Task: estimate the SevenNet-0 (machine-learned potential) result for PbGe₉ (space group R3m, rhombohedral).
Answer: average volume per atom 26 Å^3/atom

In experiments on unstrained BN (hexagonal, P63/mmc), the band gap is 6.0 eV (direct).
Q: What does HSE06@PBE give for hexagonal BN ((0001) biaxial strain, ε = -0.75%)?
A: The calculated band-gap energy is 4.9 eV.

Task: estimate the RPBE result for MnNiP (space group P6̄2m, hexagonal) ((0001) biaxial strain, ε = -1.5%).
Answer: net spin moment 0.7 μ_B/atom

Task: estimate the PET-OMat-S+D3(BJ) (machine-learned potential) result for 2H-WSe2 (space group P63/mmc) (+1% biaxial strain in the (0001) plane).
Answer: lowest optical phonon frequency at Γ (imaginary shown as negative) 22.00 cm⁻¹

Task: estimate the PBE result for InGaZnO4 (space group R3m) (+0.5% uniaxial strain along [11-20]).
Answer: ΔE vs. the undeformed cell 0.120 meV atom⁻¹ and stress along the uniaxial loading direction (positive for tension) 0.738 GPa

Task: estimate the PBE result for Mg₂CdZnS₄ (space group C2/m, monoclinic).
Answer: calculated band-gap energy 1.3 eV

Q: What does r²SCAN give for KLiTa₂O₆ (space group R3m, rhombohedral)?
A: The electron band mass is 1.52 m0.

Q: What does PBE give for Pb₄Sb₂O (space group I4/mmm, tetragonal) (remark: doubtful)?
A: The DOS near EF (about ±0.2 eV) is 0.135 states/eV per atom.